Computed values

## Nb4CrN5 (I4/mmm, #139), (001) face, film thickness 11.0 Å
HSE03 results
remark: not the ground state; doubtful: this k-mesh is coarse for a metal
workfunction: 2.95 eV

## TaWSi4 (Cmmm, #65), (010) face, film thickness 8.0 Å
DFT (r2SCAN) results
workfunction: 4.32 eV

## CoAl, (110) film, around 8 Å in thickness
DFT (PBE) results
workfunction: 4.85 eV

## VO2, (100) film, about 9 Å thick, with S for the outermost O
DFT (PBEsol) results
workfunction: 5.79 eV

## Ti2Sn2TeS3Se4, sheet
DFT (PBEsol) results
remark: doubtful
workfunction: 5.73 eV

## RbC8 (P6/mmm), (10-10) surface, 12.9 Å film
DFT (PBE) results
workfunction: 2.88 eV

## Th2Ag (I4/mcm), (101) surface, 9.1 Å film
DFT (r2SCAN) results
workfunction: 3.29 eV

## SnSSe, As incorporated on the Se sublattice in a sheet, 14.3% As-doped
PW91 results
remark: doubtful
workfunction: 6.00 eV

## NbS2 (R-3m, #166), sheet, 3 layers thick
DFT (LDA) results
workfunction: 5.62 eV

## hexagonal Eu2O3, (0001) face, film thickness 6.0 Å
DFT (PBE) results
workfunction: 5.29 eV
lab value: Eu2O3 (phase not stated): work function 2.6 eV (thermionic)

## KMo2AgC2 (P-6m2, #187), (11-20) face, film thickness 7.8 Å
DFT (PBEsol) results
workfunction: 2.92 eV

## ZrN (P6_3/mmc, #194), (10-10) face, film thickness 8.2 Å
DFT (PBEsol) results
workfunction: 4.01 eV
lab value: ZrN (Fm-3m): work function 3.9 eV